Simulation summary

r²SCAN+SOC gives holes in P2S7 in P-1 a thermoelectric power (TEP) at 300 K with doping of 1e+18 per cubic centimetre of 627 μV K⁻¹, a thermoelectric power (TEP) at 300 K with doping of 1e+19 per cubic centimetre of 430 μV K⁻¹, a thermoelectric power (TEP) at 300 K with doping of 1e+20 per cubic centimetre of 235 μV K⁻¹ and a thermoelectric power (TEP) at 300 K with doping of 1e+21 per cubic centimetre of 64 μV K⁻¹. HSE06+SOC gives electrons in Cd(C4H3N2Cl)2(SCN)2 in P-1 a thermoelectric power (TEP) at 300 K with doping of 1e+18 per cubic centimetre of -634 μV K⁻¹, a thermoelectric power (TEP) at 300 K with doping of 1e+19 per cubic centimetre of -436 μV K⁻¹, a thermoelectric power (TEP) at 300 K with doping of 1e+20 per cubic centimetre of -240 μV K⁻¹ and a thermoelectric power (TEP) at 300 K with doping of 1e+21 per cubic centimetre of -68 μV K⁻¹. HSE06+SOC predicts that electrons in Pt2TeSe3 in C2/m has a thermoelectric power (TEP) at 300 K with doping of 1e+18 per cubic centimetre of -482 μV K⁻¹, a thermoelectric power (TEP) at 300 K with doping of 1e+19 per cubic centimetre of -299 μV K⁻¹, a thermoelectric power (TEP) at 300 K with doping of 1e+20 per cubic centimetre of -123 μV K⁻¹ and a thermoelectric power (TEP) at 300 K with doping of 1e+21 per cubic centimetre of -49 μV K⁻¹. HSE predicts that electrons in gamma-O6Sr3W has a thermoelectric power (TEP) at 300 K with doping of 1e+18 per cubic centimetre of -605 μV K⁻¹, a thermoelectric power (TEP) at 300 K with doping of 1e+19 per cubic centimetre of -408 μV K⁻¹, a thermoelectric power (TEP) at 300 K with doping of 1e+20 per cubic centimetre of -220 μV K⁻¹ and a thermoelectric power (TEP) at 300 K with doping of 1e+21 per cubic centimetre of -69 μV K⁻¹. HSE06+SOC gives electrons in PTa in I41md a thermoelectric power (TEP) at 300 K with doping of 1e+18 per cubic centimetre of -2 μV K⁻¹, a thermoelectric power (TEP) at 300 K with doping of 1e+19 per cubic centimetre of -11 μV K⁻¹, a thermoelectric power (TEP) at 300 K with doping of 1e+20 per cubic centimetre of -71 μV K⁻¹ and a thermoelectric power (TEP) at 300 K with doping of 1e+21 per cubic centimetre of -53 μV K⁻¹. HSE06+SOC gives electrons in O9Sb2Sr3Zn in P-3m1 a thermoelectric power (TEP) at 300 K with doping of 1e+18 per cubic centimetre of -315 μV K⁻¹, a thermoelectric power (TEP) at 300 K with doping of 1e+19 per cubic centimetre of -137 μV K⁻¹ and a thermoelectric power (TEP) at 300 K with doping of 1e+20 per cubic centimetre of -36 μV K⁻¹. HSE06+SOC predicts that electrons in AlGeP in P3m1 has a thermoelectric power (TEP) at 300 K with doping of 1e+18 per cubic centimetre of -507 μV K⁻¹, a thermoelectric power (TEP) at 300 K with doping of 1e+19 per cubic centimetre of -311 μV K⁻¹, a thermoelectric power (TEP) at 300 K with doping of 1e+20 per cubic centimetre of -135 μV K⁻¹ and a thermoelectric power (TEP) at 300 K with doping of 1e+21 per cubic centimetre of -42 μV K⁻¹. HSE06+SOC gives electrons in Bi2OSe2 in Cmc21 a thermoelectric power (TEP) at 300 K with doping of 1e+18 per cubic centimetre of -309 μV K⁻¹, a thermoelectric power (TEP) at 300 K with doping of 1e+19 per cubic centimetre of -135 μV K⁻¹ and a thermoelectric power (TEP) at 300 K with doping of 1e+20 per cubic centimetre of -40 μV K⁻¹.